* MoO2(NH3)Br on β-Mo2N(001) with both Mo and N atoms in the terminating layer: rev-vdW-DF2 minimum Mo(ads)-Mo(surf) bond distance 2.73 Å, shortest Br–Mo bond length between adsorbate and surface 2.65 Å, shortest O–Mo bond length between adsorbate and surface 1.99 Å, adsorbate Mo–Br bond length 2.68 Å, adsorbate Mo–N bond length 2.30 Å, d_max(N-H) within the adsorbate 1.03 Å
* MoO2Br2/Mo(321) adsorption system: rev-vdW-DF2 (remark: some starts fell apart, so it may be short-lived) minimum Mo(ads)-Mo(surf) bond distance 2.59 Å, shortest Br–Mo bond length between adsorbate and surface 2.66 Å, shortest O–Mo bond length between adsorbate and surface 1.96 Å, d_max(Mo-Br) within the adsorbate 2.70 Å, d_max(Mo-O) within the adsorbate 2.08 Å